DFT results

At the WC level, Zn replacing Sn in HfPd$_{9}$Sn$_{2}$ (space group P4/mmm, #123) (substitution level 1/4) (remark: doubtful: it includes the strain energy of another functional's geometry) shows a substitution energy of 0.45 eV.

At the SevenNet-0 (machine-learned potential) level, Pt substituting for Ni (site 2 of 6) in Ni6Au2Cu2In5 (space group P3m1) (1 in 18) shows a substitution energy of -0.75 eV.

According to PBEsol, Na replacing Sr in LiSr$_{3}$IrO$_{6}$ (space group R$\bar{3}$c, #167) (substitution level 1/12) has a substitution energy of 3.22 eV.

At the SevenNet-l3i5 (machine-learned potential) level, Ge replacing Bi in β-KP$_{2}$BiSe$_{6}$ (substitution level 1/4) shows a substitution energy of 0.58 eV.

At the HSE06 level, Ge replacing Al (site 2 of 3) in ScIn$_{2}$Al$_{3}$N$_{6}$ (space group Cm, #8) (substitution level 1/9) (remark: doubtful: it includes the strain energy of another functional's geometry) shows a substitution energy of 3.90 eV.

At the r2SCAN level, Sb replacing Ni in NiSe (space group R$\bar{3}$m, #166) (substitution level 1/14) (remark: doubtful: it includes the strain energy of another functional's geometry) shows a substitution energy of 1.47 eV.

At the BEEF-vdW level, Bi replacing Sn in CdSn$_{2}$Te$_{3}$ (space group I4/mmm, #139) (substitution level 1/10) (remark: doubtful: it includes the strain energy of another functional's geometry) shows a substitution energy of 0.20 eV.

At the PET-OMat-S (machine-learned potential) level, Ga substituting for Al in TiAlN2 (space group I-42d) (1 in 8) shows a substitution energy of 1.93 eV.

At the HSE06 level, Y replacing Mg in AlB2-type MgB$_{2}$ (substitution level 1/8) shows a substitution energy of -1.49 eV.

According to HSE06+D3(BJ), Br substituting for S in HfTaSSe3 (space group P3m1) (1 in 4) (remark: doubtful: it includes the strain energy of another functional's geometry) has a substitution energy of -0.32 eV.

According to HSE06, W replacing Ti in TiS (space group P$\bar{6}$m2, #187) (substitution level 1/18) (remark: doubtful: it includes the strain energy of another functional's geometry) has a substitution energy of 3.21 eV.

At the r2SCAN level, Li substituting for Al in fluorite-type PtAl2 (space group Fm-3m) (1 in 16) (remark: doubtful) shows a substitution energy of 0.93 eV.

According to SOGGA, Ga substituting for Ge (site 3 of 3) in La2Pt3AgGe4 (space group C222) (1 in 12) (remark: doubtful: it includes the strain energy of another functional's geometry) has a substitution energy of 0.23 eV.

At the LDA level, Sb replacing Te (site 3 of 4) in Mo$_{3}$VTe$_{8}$ (space group P$\bar{6}$m2, #187) (substitution level 1/24) (remark: doubtful: it includes the strain energy of another functional's geometry) shows a substitution energy of 1.02 eV.

According to LDA, As replacing Al (site 3 of 3) in FeAl$_{6}$ (space group Cmcm, #63) (substitution level 1/24) (remark: doubtful: it includes the strain energy of another functional's geometry) has a substitution energy of 0.94 eV.

According to HSE06, S replacing Se (next to 1 Mo and 2 Ti) in a sheet of Ti$_{2}$ZrMoSe$_{8}$ (substitution level 1/16) (remark: doubtful: it includes the strain energy of another functional's geometry) has a substitution energy of -0.23 eV.

According to r²SCAN+D3(BJ), As substituting for Te in Rb5NaO2Te (space group P4/mmm) (1 in 4) has a substitution energy of 2.87 eV.

According to PBEsol, In substituting for Pd in Pd2NiTe4 (space group C2/m) (1 in 8) has a substitution energy of 0.83 eV.

At the PBEsol level, Zn replacing Mg in Ba$_{2}$MgAu (space group R3m, #160) (substitution level 1/7) shows a substitution energy of -0.24 eV.

At the r²SCAN+D3(BJ) level, C replacing N (site 1 of 6) in In$_{5}$Al$_{3}$N$_{8}$ (space group Pm, #6) (substitution level 1/16) shows a substitution energy of 3.69 eV.

At the r²SCAN+SOC level, Mg replacing Li (site 1 of 3) in Li$_{2}$PtO$_{3}$ (space group C2/m, #12) (substitution level 1/12) (remark: doubtful: it includes the strain energy of another functional's geometry) shows a substitution energy of 0.01 eV.

At the r²SCAN+rVV10 level, Sb replacing S (next to 2 Pb and 4 Sn) in SnPbS$_{2}$ (space group Pmmm, #47) (substitution level 1/12) (remark: doubtful: it includes the strain energy of another functional's geometry) shows a substitution energy of 1.71 eV.

At the AM05 level, Hg substituting for Zn (site 2 of 3) in Sr2Zn4In3Ge (space group C222) (1 in 12) (remark: doubtful: it includes the strain energy of another functional's geometry) shows a substitution energy of -0.17 eV.

According to HSE06, Ni replacing Zn in Zn$_{2}$AlTe$_{4}$ (space group P$\bar{4}$2m, #111) (substitution level 1/8) (remark: doubtful: it includes the strain energy of another functional's geometry) has a substitution energy of 0.70 eV.

According to PBEsol, P replacing Se in Ba$_{4}$SeTe$_{3}$ (space group Cmmm, #65) (substitution level 1/4) (remark: doubtful) has a substitution energy of 3.11 eV.

According to r2SCAN, Mg replacing Al (site 4 of 4) in In$_{3}$Al$_{4}$As$_{4}$Sb$_{3}$ (space group Cm, #8) (substitution level 1/12) has a substitution energy of 0.21 eV.

At the PBEsol+D3(BJ) level, Bi replacing Te (site 2 of 3) in Zn$_{3}$SeTe$_{2}$ (space group Pmm2, #25) (substitution level 1/8) (remark: doubtful: it includes the strain energy of another functional's geometry) shows a substitution energy of 1.89 eV.

According to r2SCAN, vanadium replacing Zr in L12 ZrAl$_{3}$ (space group Pm$\bar{3}$m, #221) (substitution level 1/8) (remark: doubtful) has a substitution energy of 1.68 eV.

At the r2SCAN level, Pb replacing In (site 2 of 4) in In$_{4}$AlAs$_{3}$Sb$_{2}$ (space group P1, #1) (substitution level 1/12) (remark: doubtful) shows a substitution energy of 1.14 eV.

According to HSE06, P replacing Te (site 3 of 3) in Y$_{8}$Sb$_{3}$Te$_{4}$ (space group C2/m, #12) (substitution level 1/8) has a substitution energy of -0.87 eV.

According to MS-PBEl, Bi replacing vanadium (next to 6 Se) in Hf$_{3}$V$_{2}$Se$_{9}$Te (space group P3m1, #156) (substitution level 1/6) (remark: doubtful: it includes the strain energy of another functional's geometry) has a substitution energy of 1.46 eV.

At the PBEsol level, S replacing N (site 2 of 2) in orthorhombic BeSiN$_{2}$ (space group Pna2$_{1}$, #33) (substitution level 1/32) (remark: doubtful: the cell isn't fully relaxed) shows a substitution energy of 5.16 eV.